First-principles data

Co₄LuYb [I4̄m2, #119]; optB88-vdW (remark: doubtful: it includes the strain energy of another functional's geometry); E_mix (ref. YbCo₂ and LuCo₂, both Fd3̄m) -23.67 meV/atom